Simulation summary

compound, space group, system, expt., functional, net moment [μB/atom]
B20 MnSi, -, "-2.4% biaxial strain in the (001) plane, other dimensions held", "unstrained MnSi (B20, P213): saturation moment per atom = 0.2 μB (spontaneous moment per Mn; helimagnetic in zero field)", GGA-PBE, 0.44
CaMn₄O₈, R-3m, +1% biaxial strain in the (0001) plane, -, GGA-PBEsol, 0.77